Calculated properties

cubic ScNiAuZn [F4̄3m]
functional: r²SCAN
electrons per atom (filled shells, Sc 3d): 2.1
band centre from the Fermi level (filled shells, Sc 3d): -2.59 eV
electrons per atom (filled shells, Ni 3d): 9.0
band centre from the Fermi level (filled shells, Ni 3d): -1.58 eV
electrons per atom (filled shells, Au 5d): 9.6
band centre from the Fermi level (filled shells, Au 5d): -5.46 eV

monoclinic La₂Y₃Au₂ [C2/m]
functional: r²SCAN
electrons per atom (filled shells, La 5d): 2.4
band centre from the Fermi level (filled shells, La 5d): -1.12 eV
electrons per atom (filled shells, La 4f): 0.1
band centre from the Fermi level (filled shells, La 4f): -0.96 eV
electrons per atom (filled shells, Y 4d): 2.0
band centre from the Fermi level (filled shells, Y 4d): -1.55 eV

monoclinic Co₂IO₆ [P2/m]
functional: r2SCAN+U
electrons per atom (filled shells, Co 3d): 7.0
band centre from the valence band top (filled shells, Co 3d): -3.46 eV
electrons per atom (filled shells, I 5p): 1.4
band centre from the valence band top (filled shells, I 5p): -6.89 eV
electrons per atom (filled shells, O 2p): 5.0
band centre from the valence band top (filled shells, O 2p): -3.28 eV

tetragonal K₄TeO₅ [I4]
functional: r²SCAN
electrons per atom (filled shells, O 2p): 5.1
band centre from the valence band top (filled shells, O 2p): -1.72 eV

cubic BaSrBiInO₆ [F4̄3m]
functional: r²SCAN
electrons per atom (filled shells, In 5s): 0.5
band centre from the valence band top (filled shells, In 5s): -5.63 eV
electrons per atom (filled shells, In 5p): 0.7
band centre from the valence band top (filled shells, In 5p): -3.12 eV
electrons per atom (filled shells, O 2p): 5.1
band centre from the valence band top (filled shells, O 2p): -1.55 eV

tetragonal Hf₂Pt₃ [I4/mmm]
functional: r²SCAN
electrons per atom (filled shells, Hf 5d): 2.9
band centre from the Fermi level (filled shells, Hf 5d): -3.36 eV
electrons per atom (filled shells, Pt 5d): 8.9
band centre from the Fermi level (filled shells, Pt 5d): -3.77 eV

hexagonal Y₃Zr₃RuBi₂ [P6̄2m]
functional: r2SCAN+rVV10
electrons per atom (filled shells, Y 4d): 2.1
band centre from the Fermi level (filled shells, Y 4d): -1.89 eV
electrons per atom (filled shells, Zr 4d): 3.0
band centre from the Fermi level (filled shells, Zr 4d): -1.73 eV
electrons per atom (filled shells, Ru 4d): 7.3
band centre from the Fermi level (filled shells, Ru 4d): -2.62 eV

tetragonal ScCuAl₅ [P4/mmm]
functional: r²SCAN
electrons per atom (filled shells, Sc 3d): 2.2
band centre from the Fermi level (filled shells, Sc 3d): -2.36 eV
electrons per atom (filled shells, Cu 3d): 9.7
band centre from the Fermi level (filled shells, Cu 3d): -4.84 eV
electrons per atom (filled shells, Al 3p): 2.2
band centre from the Fermi level (filled shells, Al 3p): -3.97 eV

tetragonal YHfRh₂ [P4/mmm]
functional: r²SCAN
electrons per atom (filled shells, Y 4d): 2.1
band centre from the Fermi level (filled shells, Y 4d): -3.08 eV
electrons per atom (filled shells, Hf 5d): 2.7
band centre from the Fermi level (filled shells, Hf 5d): -2.92 eV
electrons per atom (filled shells, Rh 4d): 8.3
band centre from the Fermi level (filled shells, Rh 4d): -2.98 eV

cubic NbRhGe [F4̄3m]
functional: r²SCAN
electrons per atom (filled shells, Nb 4d): 4.0
band centre from the valence band top (filled shells, Nb 4d): -2.08 eV
electrons per atom (filled shells, Rh 4d): 8.2
band centre from the valence band top (filled shells, Rh 4d): -3.09 eV
electrons per atom (filled shells, Ge 4s): 1.4
band centre from the valence band top (filled shells, Ge 4s): -8.67 eV

Y2Zr3Rh4 [P21/c]
functional: r²SCAN
electrons per atom (filled shells, Y 4d): 1.9
band centre from the Fermi level (filled shells, Y 4d): -2.33 eV
electrons per atom (filled shells, Zr 4d): 2.9
band centre from the Fermi level (filled shells, Zr 4d): -2.50 eV
electrons per atom (filled shells, Rh 4d): 8.4
band centre from the Fermi level (filled shells, Rh 4d): -2.82 eV

Zr2VSi2 [P4/mbm]
functional: r²SCAN
electrons per atom (filled shells, Zr 4d): 3.2
band centre from the Fermi level (filled shells, Zr 4d): -2.34 eV
electrons per atom (filled shells, V 3d): 3.8
band centre from the Fermi level (filled shells, V 3d): -1.46 eV
electrons per atom (filled shells, Si 3p): 3.0
band centre from the Fermi level (filled shells, Si 3p): -3.32 eV

rhombohedral CdTeF₆ [R3̄]
functional: r²SCAN
electrons per atom (filled shells, Cd 4d): 9.9
band centre from the valence band top (filled shells, Cd 4d): -6.56 eV
electrons per atom (filled shells, Te 5s): 1.8
band centre from the valence band top (filled shells, Te 5s): -8.01 eV
electrons per atom (filled shells, Te 5p): 1.3
band centre from the valence band top (filled shells, Te 5p): -6.18 eV

monoclinic C₁₃H₁₇BrClNO₂ [P2₁]
functional: r2SCAN+rVV10
electrons per atom (filled shells, C 2p): 2.8
band centre from the valence band top (filled shells, C 2p): -4.64 eV
electrons per atom (filled shells, H 1s): 0.7
band centre from the valence band top (filled shells, H 1s): -4.87 eV
electrons per atom (filled shells, O 2p): 4.4
band centre from the valence band top (filled shells, O 2p): -3.37 eV

Li4Cu2GaGe [P-4m2]
functional: r²SCAN
electrons per atom (filled shells, Cu 3d): 9.7
band centre from the Fermi level (filled shells, Cu 3d): -3.07 eV
electrons per atom (filled shells, Ga 4s): 1.4
band centre from the Fermi level (filled shells, Ga 4s): -6.45 eV
electrons per atom (filled shells, Ga 4p): 3.0
band centre from the Fermi level (filled shells, Ga 4p): -2.16 eV

orthorhombic La₂Fe₅Si₄ [Fmmm]
functional: r²SCAN
electrons per atom (filled shells, La 5d): 2.4
band centre from the Fermi level (filled shells, La 5d): -2.51 eV
electrons per atom (filled shells, La 4f): 0.2
band centre from the Fermi level (filled shells, La 4f): -1.93 eV
electrons per atom (filled shells, Fe 3d): 6.8
band centre from the Fermi level (filled shells, Fe 3d): -2.59 eV